Computed values

We ran r²SCAN on Se6TeZn7 [R3m] and found that its formation energy is -0.8 eV/atom.

When N7Ti2W3Zr2 [R3m] is calculated with r²SCAN, the formation energy is -1.0 eV/atom.